DFT results

A neutral germanium vacancy in SrMg2PtGe (I4mm) (vs. pure elements, 25 atoms/cell) was studied in DFT-HSE06 (remark: doubtful: it includes the strain energy of another functional's geometry), where its defect formation energy equals 1.39 eV.
Within DFT-PBEsol, the (101) facet of V2Ir3Zn (P4/mmm) (thickness t = 10.7 Å) is found to have a work function of 4.45 eV.
A niobium dopant on a tantalum site in Zr3TaS8 (R-3m) (1 of 4 replaced) was studied in EV93, where its density of states within about 0.4 eV of the Fermi level equals 0.335 states/eV per atom.
Within MACE-MPA-0+D3(BJ) (machine-learned potential), Mg6TiO8 (Fm-3m) is found to have a bulk modulus of 151 GPa.
Rb2KMnF6 (I4/m) was studied in r²SCAN+rVV10, where its largest spin moment on one atom equals 3.432 μB.
Within DFT-r2SCAN, V4W5 (C2/m) is found to have a volume of 14.7 Å³/atom.
Within DFT-PBEsol, a neutral magnesium vacancy (site 2 of 3) in Mg5Au4Ge (P4/mmm) (40-atom supercell) is found to have a density of states within about 0.4 eV of the Fermi level of 0.281 states/eV per atom.
Within DFT-r2SCAN, the (10-10) surface of YAgSn (P63mc) (8.1 Å film) is found to have a surface energy of 1.34 J/m2.
The (11-20) facet of PtPd2Au (R-3m) (thickness t = 11.1 Å) was studied in DFT-PBEsol, where its work function equals 5.07 eV.
Within DFT-PBEsol, the (100) facet of SrMgGe (Pnma) (thickness t = 7.8 Å) is found to have an electron affinity of 2.76 eV.
Fe2Zr2CSi2 (C2/m) was studied in DFT-r2SCAN, where its calculated band gap equals 0.00 eV.
Within DFT-r2SCAN, La4Ir3RhAu2 (Cm) is found to have a mean distance from Rh to its 7 nearest neighbours of 2.850 Å and a mean distance from Ir to its 7 nearest neighbours of 2.847 Å.
Within DFT-PBEsol, Ni4ZnO5 (C2/m) (remark: not the ground state; doubtful: the moment doesn't fit the electron count, so bands are partly filled on this k-mesh) is found to have a density of states within about 0.4 eV of the Fermi level of 0.570 states/eV per atom, a spin polarisation near the Fermi level of -17.83 % and a largest spin moment on one atom of 1.410 μB.
A cadmium dopant on an indium site in Ag5In (R32) (1 of 4 replaced) was studied in DFT-HSE06, where its substitution energy equals 0.05 eV.
Within DFT-HSE06, the (100) facet of BaIrCu (C2/m) (thickness t = 15.9 Å) is found to have a calculated band gap of 0.00 eV.
Co8ZnCdSi6 (R3) was studied in TM, where its net moment equals 0.26 μB/atom.
An isolated sheet of ordered Zr0.75Ti0.25Te2 (R-3m) (1L) was studied in HSE12s, where its work function equals 4.95 eV.
Within DFT-r2SCAN, the (110) surface of Mg2PdAu8 (C2/m) (3.9 Å film) (remark: doubtful: the cells may differ in a second way, such as a distortion that only some of them made, so their differences needn't come from the stated change) is found to have a density of states within about 0.2 eV of the Fermi level of 0.320 states/eV per atom.
The (0001) facet of Ba2Ca7 (P-31m) (thickness t = 9.7 Å) was studied in optB88-vdW, where its work function equals 1.64 eV.
Ge substituting for As in a sheet of AsP (12.5% Ge) was studied in DFT-PBEsol, where its ionization energy equals 5.27 eV.
Fe3Co2PtNi6 (Pm) was studied in MACE-MPA-0 (machine-learned potential), where its transverse speed of sound in a polycrystal equals 2.948 km/s and its elastic Debye temperature equals 432.6 K.
The (001) surface of TiPt2Zn2 (C2/m) (8.8 Å film) was studied in DFT-HSE06, where its calculated band gap equals 0.00 eV.
A molybdenum dopant on a titanium site in TiNi4Cu (F-43m) (1 of 4 replaced) was studied in DFT-r2SCAN, where its lattice constant a equals 6.522 Å, its mean distance from the doped site to its 16 nearest neighbours equals 2.727 Å and its change in volume per atom equals -0.245 %.
The (010) surface of Sr2UCu2S5 (C2/m) (5.9 Å film) was studied in DFT-HSE06, where its largest spin moment on one atom equals 2.296 μB.